- Sn2PtIrMg4 in P-6m2, #187, Mn_Ir, 1 of 4 replaced: r²SCAN (remark: doubtful) substitutional energy 2.4 eV